Simulation summary

- C_i at the asymmetric Σ17 61.9° (1 -5 5)/(-7 -1 1) GB in fluorite CoSi2, site ranked 97 of 107 from the most stable by a learned potential, 0.99 solute atoms per nm²: RPBE (remark: not checked against measurements) energy change on segregation from the most stable site in bulk CoSi2 (negative for binding) 0.93 eV